MoSi2-type HfPd2, (110) face by DFT-r2SCAN (remark: on (110), O next to Hf, H to Hf and Pd) → r²SCAN barrier height ΔE‡ for dissociating adsorbed H2O 0.26 eV, ETS for H2O dissociation in r2SCAN -0.78 eV, adsorption energy ΔE_ads of H2O dissociated into neighboring fragments, calculated with r2SCAN -2.21 eV
barium rhodium arsenide (BaRhAs2) [Cmcm], (010) face by DFT-r2SCAN (remark: on the second side of (010), O next to Ba, H to As and Ba) → r²SCAN barrier height ΔE‡ for dissociating adsorbed H2O 0.17 eV, ETS for H2O dissociation in r2SCAN -0.585 eV
rock-salt zirconium nitride, (100) face by DFT-r2SCAN (remark: on (100), O next to Zr, H to N and Zr) → r²SCAN barrier height ΔE‡ for dissociating adsorbed H2O 0.21 eV, ETS for H2O dissociation in r2SCAN -0.446 eV
rhodium germanide (Rh5Ge3) [Pbam], (041) face by DFT-r2SCAN (remark: on (041), next to Rh) → r²SCAN barrier height ΔE‡ for dissociating adsorbed H2O 0.85 eV, r2SCAN activation energy for H2O dissociation from the gas phase 0.23 eV, adsorption energy ΔE_ads of H2O dissociated into neighboring fragments, calculated with r2SCAN -0.93 eV, ETS for H2O dissociation in r2SCAN 0.231 eV
epsilon-dititanium nitride [P42/mnm], (110) face by DFT-r2SCAN (remark: on (110), next to Ti) → r²SCAN barrier height ΔE‡ for dissociating adsorbed H2O 0.09 eV, adsorption energy ΔE_ads of H2O dissociated into neighboring fragments, calculated with r2SCAN -3.75 eV, ETS for H2O dissociation in r2SCAN -1.181 eV
Ir2VSn [I4/mmm], (112) surface by DFT-r2SCAN (remark: on (112), O next to V, H to Ir and V) → r²SCAN barrier height ΔE‡ for dissociating adsorbed H2O 0.58 eV, ETS for H2O dissociation in r2SCAN -0.169 eV
intermetallic Ca2Au3Ga5 [Ibam], (101) face by DFT-r2SCAN (remark: on (101), O next to Ca, H to Au) → r²SCAN barrier height ΔE‡ for dissociating adsorbed H2O 1.01 eV, r2SCAN activation energy for H2O dissociation from the gas phase 0.22 eV, ETS for H2O dissociation in r2SCAN 0.217 eV
intermetallic V3CrIr4 [P4/mmm], (201) face by DFT-r2SCAN (remark: on (201), O next to V, H to Ir and V) → r²SCAN barrier height ΔE‡ for dissociating adsorbed H2O 0.33 eV, ETS for H2O dissociation in r2SCAN -0.702 eV
intermetallic Gd2Al3 [R-3m], (0001) face by DFT-r2SCAN (remark: on (0001), O next to Gd, H to Al and Gd) → r²SCAN barrier height ΔE‡ for dissociating adsorbed H2O 0.52 eV, ETS for H2O dissociation in r2SCAN -0.323 eV, adsorption energy ΔE_ads of H2O dissociated into neighboring fragments, calculated with r2SCAN -1.83 eV
Ta4N5 [I4/m], (001) surface by DFT-r2SCAN (remark: on (001), O next to Ta, H to N and Ta) → r²SCAN barrier height ΔE‡ for dissociating adsorbed H2O 0.16 eV, ETS for H2O dissociation in r2SCAN -0.686 eV
intermetallic SrCu2Al3 [P6/mmm], (10-10) face by DFT-r2SCAN (remark: on the SrAl side of (10−10), O next to Sr, H to Al and Sr) → r²SCAN barrier height ΔE‡ for dissociating adsorbed H2O 0.20 eV, ETS for H2O dissociation in r2SCAN -0.53 eV
intermetallic Ta2Nb2Ru [R-3m], (11-20) face by DFT-r2SCAN (remark: on (11−20), O next to Nb, H to Nb, Ru and Ta) → r²SCAN barrier height ΔE‡ for dissociating adsorbed H2O 0.31 eV, ETS for H2O dissociation in r2SCAN -0.541 eV, adsorption energy ΔE_ads of H2O dissociated into neighboring fragments, calculated with r2SCAN -2.50 eV